DFT results

According to r2SCAN, a neutral vacancy on the Ca sublattice (V_{Ca}) (site 2 of 2) in calcium lanthanum silicide (Ca₃LaSi₈) (P4̄m2) (24-atom host supercell) has a density of states within about 0.4 eV of the Fermi level of 0.312 states/eV per atom.

At the r²SCAN+D3(BJ)-ATM level, Zr3CN (R-3) shows a density of states within about 0.4 eV of the Fermi level of 0.573 states/eV per atom.

At the r²SCAN+rVV10 level, Ru₂CoCuAl₈ intermetallic (P4/mmm) shows a density of states within about 0.4 eV of the Fermi level of 0.331 states/eV per atom.

At the GFN1-xTB (tight binding) level, As substituting for S (next to 1 Mo and 2 Ti) in TiMo2TaS8 (Pmm2) (1 in 32) shows a density of states within about 0.4 eV of the Fermi level of 0.740 states/eV per atom.

According to LDA, ZnBi (Pbca) has a density of states within about 0.4 eV of the Fermi level of 0.120 states/eV per atom.

At the PBEsol level, a Pd substitutional on Pt (Pd_{Pt}) in TaFePtNi intermetallic (P4mm) (dopant: Pd, 25%) shows a density of states within about 0.4 eV of the Fermi level of 0.958 states/eV per atom, a spin polarisation near the Fermi level of -39.65 %, a net spin moment of the cell of 13.71 μB and a largest spin moment on one atom of 2.915 μB.

At the PBE level, InSn intermetallic (P4/mmm) shows a density of states within about 0.4 eV of the Fermi level of 0.540 states/eV per atom.

According to PBEsol, a neutral Al-on-Co antisite in CoAl5 (P2/m) (under +2% of biaxial strain in the (001) plane ({111} on the underlying cubic axes), 24-atom cell) has a density of states within about 0.4 eV of the Fermi level of 0.412 states/eV per atom.

At the r2SCAN level, a C substitutional on N (C_{N}) (site 1 of 3) in hafnium niobium molybdenum nitride (HfNb₂Mo₃N₆) (P6̄m2) (dopant: C, 16.7%) shows a density of states within about 0.4 eV of the Fermi level of 0.381 states/eV per atom.

According to r2SCAN, a neutral Mo-on-Ti antisite defect (Mo_{Ti}) in hafnium titanium molybdenum silicide (HfTiMo₂Si₄) (C2/m) (32-atom host supercell) has a density of states within about 0.4 eV of the Fermi level of 0.380 states/eV per atom.

At the r2SCAN level, a Bi substitutional on vanadium (Bi_{V}) in rutile VO₂ (25% Bi doping, +2.4% biaxial strain in the (001) plane) shows a density of states within about 0.4 eV of the Fermi level of 0.317 states/eV per atom, a spin polarisation near the Fermi level of 81.29 %, a net spin moment of the cell of 2.107 μB and a largest spin moment on one atom of 0.973 μB.

According to PBEsol, Ni2TaCo6Al3 (Pmm2) has a density of states within about 0.4 eV of the Fermi level of 0.822 states/eV per atom, a spin polarisation near the Fermi level of -25.65 % and a largest spin moment on one atom of 1.405 μB.

At the PBEsol level, an As substitutional on S (As_{S}) in CuGaSSe (P3m1) (dopant: As, 11.1%) shows a density of states within about 0.4 eV of the Fermi level of 0.205 states/eV per atom.

According to PBE, CrSi2-type TaGe₂ has a density of states within about 0.4 eV of the Fermi level of 0.335 states/eV per atom.

According to PBEsol, Ta substituting for Zr in ZrAl3 (C2/m) (1 in 8) has a density of states within about 0.4 eV of the Fermi level of 0.278 states/eV per atom.

At the PBE level, neutral N at an interstitial site (Nᵢ) in antifluorite Be₂B (48-atom host supercell) shows a density of states within about 0.4 eV of the Fermi level of 0.223 states/eV per atom.